- NiFe<sub>3</sub> (0001) (space group R-3m, No. 166), 4.8 Å film: HISS density of states N(E) averaged over approximately E<sub>F</sub> ± 0.2 eV 0.214 states/eV per atom, degree of spin polarisation around E<sub>F</sub> 42.28 %, largest atomic spin magnetic moment 3.325 Bohr magnetons
- Ru<sub>7</sub>B<sub>3</sub> (space group P6<sub>3</sub>mc, No. 186), Pt replacing Ru (Pt<sub>Ru</sub>) (site 1 of 3), 1 in 28: DFT (r2SCAN) density of states N(E) averaged over approximately E<sub>F</sub> ± 0.4 eV 0.822 states/eV per atom